Calculated properties

siloxane-bridged α-quartz SiO2(0001), bare, C atom (in C3H8N; bonded to 2 H, C and N) of the adsorbed product of the step Hf(NEtMe)4 → Hf(NEtMe)3* + NEtMe*, coverage 0.70 per nm²
functional: PBEsol ΔSCF on r²SCAN+rVV10 geometries
remark: its lab check passed, but had no case like this; the product may have lower forms
EB(C 1s) (adsorbate-free surface E_vac = 0, calibrated to one experimental line): 291.56 eV

amorphous HfO2 with 6.7 OH per nm², C atom (in CH4AlO; bonded to 3 H and Al) of the adsorbed product of the step O-AlMe2* + H2O → O-AlMe(OH)* + CH4 (earlier: AlMe3 monomer binds at O-H and loses Me as CH4), coverage 0.84 per nm²
functional: r²SCAN ΔSCF on r²SCAN+rVV10 geometries
remark: its lab check passed, but had no case like this; one small patch, and a learned potential made the glass; the product may have lower forms
EB(C 1s) (adsorbate-free surface E_vac = 0, calibrated to one experimental line): 288.14 eV

hydroxylated anatase TiO2(001) surface (4.7 terminal OH/nm²), C atom (in C12H30N3Ti; bonded to 3 H and C; one of 6 alike) of the adsorbed product of the step O-H* + Ti(NEt2)4 → O-Ti(NEt2)3* + HNEt2, coverage 0.78 per nm²
functional: HSE06 ΔSCF on r²SCAN+rVV10 geometries
remark: its lab check passed, but had no case like this; the real surface's full reconstruction is left out; the product may have lower forms
EB(C 1s) (adsorbate-free surface E_vac = 0, calibrated to one experimental line): 289.79 eV

amorphous Al2O3 with 7.2 F atoms/nm², C atom (bonded to 2 H, C and Ga; one of 2 alike) of intact adsorbed GaEt3, coverage 0.90 per nm²
functional: PBEsol ΔSCF on r²SCAN+rVV10 geometries
remark: its lab check passed, but had no case like this; one small patch, and a learned potential made the glass; the surface is metastable, as it has a lower form; a bond of the surface opens
EB(C 1s) (adsorbate-free surface E_vac = 0, calibrated to one experimental line): 289.96 eV

β-Si3N4 (0001) facet functionalized with NH2 at 6.0/nm² and NH at 6.0/nm², C atom (in a molecule with no bond to the surface; bonded to 2 H and 2 C; one of 2 alike) of intact adsorbed BuOH, coverage 0.67 per nm²
functional: PBEsol ΔSCF on r²SCAN+rVV10 geometries
remark: its lab check passed, but had no case like this
EB(C 1s) (adsorbate-free surface E_vac = 0, calibrated to one experimental line): 289.24 eV

hydroxylated m-ZrO2(-111) at a bridging OH coverage of 4.5 nm⁻², C atom (bonded to 3 H and N; one of 2 alike) of intact adsorbed HNMe2, coverage 0.75 per nm²
functional: r²SCAN ΔSCF on r²SCAN+rVV10 geometries
remark: its lab check passed, but had no case like this
EB(C 1s) (adsorbate-free surface E_vac = 0, calibrated to one experimental line): 290.64 eV